We ran PET-OMat-S (machine-learned potential) on TaNbC (space group P$\bar{3}$m1) ((11$\bar{2}$0) in-plane biaxial strain of +0.75%) and found that its min. optical phonon freq. at Γ (imag. as negative) is 54.42 cm^-1. We ran revPBE on ordered AlAs$_{0.5}$Sb$_{0.5}$ (space group P3m1) and found that its min. optical phonon freq. at Γ (imag. as negative) is 58.10 cm^-1. When YIn$_{3}$N$_{4}$ (space group R$\bar{3}$m) is calculated with r2SCAN meta-GGA, the min. optical phonon freq. at Γ (imag. as negative) is 85.84 cm^-1. When BiVO$_{4}$ (space group Cmmm) is calculated with DFT (PBEsol), the min. optical phonon freq. at Γ (imag. as negative) is -420.8 cm^-1. When WGeSi (space group I4mm) (at 6 GPa) is calculated with DFT (PBEsol), the min. optical phonon freq. at Γ (imag. as negative) is 196.9 cm^-1. When ordered Sc$_{0.8}$In$_{0.2}$N (space group R$\bar{3}$m) is calculated with DFT-LDA, the min. optical phonon freq. at Γ (imag. as negative) is 104.2 cm^-1. We ran DFT (PBEsol) on ZrCrN$_{2}$ (space group P4/mmm) and found that its min. optical phonon freq. at Γ (imag. as negative) is 158.9 cm^-1. We ran DFT (PBEsol) on InGaAlP$_{3}$ (space group P3m1) and found that its min. optical phonon freq. at Γ (imag. as negative) is 56.98 cm^-1. When ordered In$_{0.5}$Al$_{0.5}$P (space group P$\bar{4}$m2) (ε$_{biax}$ = +1.6% in the (001) plane, all other strains zero) is calculated with r2SCAN meta-GGA, the min. optical phonon freq. at Γ (imag. as negative) is 111.3 cm^-1. We ran SevenNet-0 (machine-learned potential) on RuCoGeSi (space group Pmn21) and found that its min. optical phonon freq. at Γ (imag. as negative) is 78.07 cm^-1. We ran MACE-MPA-0 (machine-learned potential) on TiNb2Mo5 (space group Cm) and found that its min. optical phonon freq. at Γ (imag. as negative) is 153.4 cm^-1. When Cu$_{6}$GaSi (space group Pmm2) is calculated with PET-OMAD-S (machine-learned potential), the min. optical phonon freq. at Γ (imag. as negative) is 98.98 cm^-1. We ran SevenNet-l3i5 (machine-learned potential) on CaBaZr$_{2}$O$_{6}$ (space group P4mm) and found that its min. optical phonon freq. at Γ (imag. as negative) is -66.18 cm^-1. When antiferrodistortive SrTiO$_{3}$ is calculated with DFT (PBE), the min. optical phonon freq. at Γ (imag. as negative) is -122.2 cm^-1. We ran PBE+D3(BJ) on InAlO$_{3}$ (space group R$\bar{3}$c) (constrained to the LaAlO$_{3}$ lattice) and found that its min. optical phonon freq. at Γ (imag. as negative) is -124.2 cm^-1. We ran MACE-MPA-0 (machine-learned potential) on LaBiRu$_{2}$O$_{6}$ (space group R32) and found that its min. optical phonon freq. at Γ (imag. as negative) is -115.6 cm^-1. We ran r2SCAN meta-GGA on ordered InP$_{0.25}$As$_{0.75}$ (space group P$\bar{4}$3m) (uniaxial [111] strain of +0.8%) and found that its min. optical phonon freq. at Γ (imag. as negative) is 56.19 cm^-1. When Bi$_{2}$YLuO$_{6}$ (space group P3m1) is calculated with SevenNet-l3i5 (machine-learned potential), the min. optical phonon freq. at Γ (imag. as negative) is 41.74 cm^-1. When NbTi2VO8 (space group Cm) is calculated with PET-OMat-S+D3(BJ) (machine-learned potential), the min. optical phonon freq. at Γ (imag. as negative) is 106.2 cm^-1. We ran DFT (PBE) on Zn2Al5 (space group C2/m) and found that its min. optical phonon freq. at Γ (imag. as negative) is 70.57 cm^-1. We ran DFT (PBE) on Al$_{3}$Zn (space group Pm$\bar{3}$m) and found that its min. optical phonon freq. at Γ (imag. as negative) is 124.8 cm^-1. When K$_{3}$Cl$_{2}$Br (space group P$\bar{3}$m1) ((0001) in-plane biaxial strain of +2%) is calculated with DFT (PBEsol), the min. optical phonon freq. at Γ (imag. as negative) is 83.56 cm^-1. We ran DFT (PBEsol) on ScPb$_{2}$TaO$_{6}$ (space group Amm2) ((010) in-plane biaxial strain of +3.6%) and found that its min. optical phonon freq. at Γ (imag. as negative) is 46.86 cm^-1. When TaGe$_{2}$ (space group I4/mmm) (under 3 GPa) is calculated with PET-OMAD-S (machine-learned potential), the min. optical phonon freq. at Γ (imag. as negative) is 163.8 cm^-1. We ran DFT (PBE) on wurtzite AlN (space group P63mc) (+2% uniaxial strain along [0001]) and found that its min. optical phonon freq. at Γ (imag. as negative) is 232.8 cm^-1. When BaMgHfZrO$_{6}$ (space group Pmmm) is calculated with MACE-MPA-0 (machine-learned potential), the min. optical phonon freq. at Γ (imag. as negative) is -230.6 cm^-1. When Cs$_{3}$TaNb$_{2}$O$_{9}$ (space group Cmmm) is calculated with SevenNet-0 (machine-learned potential), the min. optical phonon freq. at Γ (imag. as negative) is -314.2 cm^-1. We ran PET-OMAD-S+D3(BJ) (machine-learned potential) on cubic CaTiO3 (space group Pm-3m) and found that its min. optical phonon freq. at Γ (imag. as negative) is -120.6 cm^-1. We ran SevenNet-l3i5 (machine-learned potential) on HfZr4N5 (space group C2/m) and found that its min. optical phonon freq. at Γ (imag. as negative) is 108.9 cm^-1. We ran DFT (PBEsol) on ordered InSb$_{0.75}$P$_{0.25}$ (space group P$\bar{4}$3m) and found that its min. optical phonon freq. at Γ (imag. as negative) is 40.67 cm^-1. When rhombohedral BaTiO3 (space group R3m) is calculated with DFT (PBEsol), the min. optical phonon freq. at Γ (imag. as negative) is 171.2 cm^-1, the average high-frequency dielectric constant is 5.974, the n$_{avg}$ (long-wavelength limit, mean over directions) is 2.444 and the signed birefringence (n$_{ε}$ − n$_{ω}$) is -0.101. When BaTiO3 (P4mm) is measured, the electronic permittivity is 5.76 (approximate, square of visible refractive index 2.4). When BaTiO3 (cubic) is measured, the refractive index is 2.42 (at 633 nm, above Curie temperature). When BaTiO3 (tetragonal, P4mm) is measured, the size of the birefringence is 0.073 (single crystal, 293 K, average of four crystals, optically negative). We ran PET-OMat-S+D3(BJ) (machine-learned potential) on β-MgCl2 (space group P-3m1) (+1.5% biaxial strain in the (0001) plane) and found that its min. optical phonon freq. at Γ (imag. as negative) is 158.6 cm^-1.